compound & system & functional & remark & log10 of the uptake rate on Ru(0001) over that on H-terminated Si3N4 (150 °C) & log10 of the uptake rate on Ru(0001) over that on H-terminated Si3N4 (250 °C) & log10 of the uptake rate on Ru(0001) over that on H-terminated Si3N4 (350 °C) \\
\hline
bare Ru(0001) versus β-Si3N4(0001) with 6.0 Si-H and 6.0 NH per nm² & initial uptake of bis(cyclopentadienyl)ruthenium with no inhibitor, precursor at 10 Pa & transition-state theory on optB88-vdW//r2SCAN+rVV10 (no better than guessing on published processes) & r2SCAN+rVV10 missed its lab check on sticking probabilities; first steps on ideal surfaces, not a film's selectivity; this approach missed its lab check on selectivity; uptake on H-terminated Si3N4 may be too low; uptake on Ru(0001) may be too high & 25.5 & 21.4 & 18.6 \\